DFT results

first intermediate in the aqueous cleavage of the Si-C bond of SiF3-CH2Cl (a cluster model of a low-k film, as made or after a plasma) by OH⁻, 3 further explicit waters, etchant at 1 mol/L, associative path; at this point: adduct by ωB97M-V/SMD//B3LYP-D4 => Si(central)–C(leaving) Wiberg index 0.71, IAO atomic charge at the Si centre 1.92 e, partial charge on the leaving carbon from intrinsic atomic orbital analysis -0.69 e, Wiberg bond index of the newly formed Si–O bond 0.70